Simulation summary

HISS run on ordered AlP0.25As0.5Sb0.25 [P-4m2, #115] (remark: doubtful) finished: direction-averaged hole mass m_h (harmonic mean) = 0.290 mₑ